Computed values

Compound, Space group, Method, Remark, Calculated band gap [eV], experimental value
C8H18Cu2I2N2, P21/c, HSE06 hybrid DFT, -, 4.05, -
CuH3O7STb, Pnma, HSE06 hybrid DFT, 4f levels left out, 4.15, -
BiMgRb, P4/nmm, HSE06 hybrid DFT, -, 0.95, -
NbMoZn4, F-43m, r2SCAN meta-GGA, -, 0.00, -
H7Na3Si, C2/m, HSE06 hybrid DFT, -, 3.49, -
Ga2Se5, C2/m, GW (G0W0@r2SCAN), -, 1.99, -
ordered MgSe0.75S0.25, Pmn2_1, HSE06 hybrid DFT, -, 3.87, -
CrI6NaRb2, C2/m, r2SCAN+U+rVV10, -, 1.42, -
F6LiNaPd, P4_2nm, HSE06 hybrid DFT, -, 4.34, -
Cr4PbSe8, R-3m, HSE06 hybrid DFT, -, 0.00, -
Co5Nb, F-43m, HSE06 hybrid DFT, -, 0.00, -
Na6O(SO4)2, Fm-3m, HSE06 hybrid DFT, -, 4.70, -
Ba2O6TcTh, Fm-3m, HSE06 hybrid DFT, -, 2.66, -
ClNaO2Te, P2_1/m, HSE06 hybrid DFT, -, 4.30, -
La2O6SnZn, R-3, HSE06 hybrid DFT, -, 4.81, -
Al2MgZr, P4/mmm, r2SCAN meta-GGA, -, 0.00, -
CdNiGe2O6, C2/c, HSE06 hybrid DFT, -, 3.34, -
Hf5Sn3, P6_3/mcm, r2SCAN meta-GGA, -, 0.00, -
PSe3Te, P2_1/c, HSE06 hybrid DFT, -, 1.44, -
O7Sr2Ta2, Fd-3m, HSE06 hybrid DFT, -, 3.08, O7Sr2Ta2 (Cmcm): band gap 4.6 eV (powder)
TlNiSbS3, P21/m, HSE06 hybrid DFT, -, 0.77, -
C17H22O5S, P1, HSE06 hybrid DFT, -, 4.57, -
Na2CePaSe4, P2/m, HSE06 hybrid DFT, -, 0.00, -
SbSe2Tl, P2_1/m, r2SCAN+rVV10, -, 0.81, "SbSe2Tl (monoclinic, P21): band gap 0.82 eV (single crystal)"
Lu2CoGe2, C2/m, r2SCAN meta-GGA, -, 0.00, -
Bi2Ca3PtSn3, P-62m, r2SCAN+rVV10, -, 0.00, -
Ba5O2P2, Ima2, HSE06 hybrid DFT, -, 1.87, -
Cr2GaNa3O6, C2/m, HSE06 hybrid DFT, -, 5.27, -
O6RuSr2Ta, C2/m, HSE06 hybrid DFT, -, 0.42, -
F7Na3Th, Cm, HSE06 hybrid DFT, -, 8.05, -
Pd3Se2, Cmcm, HSE06 hybrid DFT, -, 0.00, -
Ni6Sc12Te, Im-3, r2SCAN meta-GGA, -, 0.00, -